Simulation summary

| compound | space group | case | theory | remark | result |
|---|---|---|---|---|---|
| polar orthorhombic (Pca21) HfO2 with Ti on 25% of the cation sites | - | stress-free, one quasi-random Hf24Ti8O64 cell, uniform polarization reversal through the tetragonal structure | DFT (PBEsol) | the same calculation in r2SCAN+rVV10 missed its lab check; the tetragonal structure is no minimum here, so the path may pass by others; real films switch at far lower fields | intrinsic switching field from the maximum slope of the energy path, forward 14.3 MV/cm; backward-switching intrinsic E_c, from the steepest gradient of the energy–polarization path 13.0 MV/cm |
| Pd5CdAs | No. 123 | r2SCAN-relaxed structure | HSE06 + Boltzmann transport with a constant mean free path | the same calculation in r2SCAN missed its lab check; a component's sign depends on the scattering that is assumed | ordinary R_H at 295 K (H ∥ a, low-field limit, negative if electron-like) 3.65 ×10⁻¹⁰ m³/C; ordinary Hall coefficient R_0 in the low-field limit (T = 295 K, H ∥ c, negative for electrons) 0.389 ×10⁻¹⁰ m³/C; orientation-averaged normal Hall coefficient at 295 K (low field, negative for n-type conduction) 2.56 ×10⁻¹⁰ m³/C |
| Ge(100)-(2×1) surface made up of H–Ge–Ge–OH dimers with all OH groups on one side of the row | - | band of the O-H stretch of OH bonded to Ge (4 modes per cell) at the reacting site before the step O-H* + SiMe3(NMe2) → O-SiMe3* + HNMe2, cell area 1.3 nm² | r2SCAN+rVV10 | not checked against measurements; this method's intensities are noisy on Si and Ge, and weak ones by twofold or more | infrared intensity I_⊥ (per cell, field perpendicular to the surface plane) 71 km/mol |
| O-terminated TiN(111) with 1 ML O on the sites of the next N layer and H on 1/3 of the O atoms | - | butylphosphonic acid adsorbed, 0.93 nm² surface unit cell, gas-phase pressure of 10 Pa | transition-state theory on r2SCAN+rVV10 | not checked against measurements | log10 of the fractional coverage of physisorbed or chemisorbed intact molecules in equilibrium with the gas at 250 °C, not counting reactions -0.3 |
| pristine RuAl (110) facet | - | surface Al atom (bonded to 6 Ru and 3 Al, and to O of the adsorbate; 0.1 Å above the adsorbate-free surface's top heavy atom) beside intact adsorbed EtCOOH, coverage 1.00 × 10¹⁴ cm⁻² | r2SCAN ΔSCF on r2SCAN+rVV10 geometries | its lab check passed, but had no case like this | XPS chemical shift of Al 2p3/2 from the substrate component 0.67 eV; Al 2p3/2 core-level shift excluding final-state screening, relative to the same line of the substrate 0.74 eV; final-state contribution to the Al 2p3/2 core-level shift relative to the substrate peak -0.07 eV |
| intermediate of the gas-phase ligand exchange Pt(MeCp)(CH3)3 + AlH3 → PtH(MeCp)(CH3)2 + AlH2(CH3) | - | total spin 0, having both the existing and the new bonds | ωB97X-D3(BJ) | - | separation of the aluminum and carbon atoms between which the reaction forms a bond 2.19 Å; Mayer bond order (MBO) of the Al–C bond created during the reaction 0.52 |
| amorphous In-Zn oxide (In:Zn = 5:1) | - | O atom (bonded to 3 In and 1 Zn; 2.97 Å from the defect) at an O vacancy (charge 0; the missing O was bonded to 4 In; nearest metals In at 2.0 Å, In at 2.1 Å, In at 2.3 Å, In at 2.4 Å and In at 3.5 Å) | r2SCAN meta-GGA | not checked against measurements; a learned potential made the glass; it may ionize in a larger cell; with the core hole its sign may differ | initial-state O 1s core-level binding energy shift relative to the O average in the defect-free film 0.16 eV; O 1s binding energy shift without final-state effects, relative to the same atom in the absence of the defect -0.14 eV |
| gas-phase reaction Sb(OEt)3 + NH3 → Sb(NH2)(OEt)2 + EtOH | - | - | PBE0-D3(BJ) | not checked against measurements; the barrier from the reactants' complex may be much higher | enthalpy of activation, ΔH‡, at T = 298 K for a single step, with separated reactants as the zero of enthalpy 61.8 kJ mol⁻¹; ΔS‡ (298 K, 1 bar), one step, relative to separated reactants -171 J/(mol K) |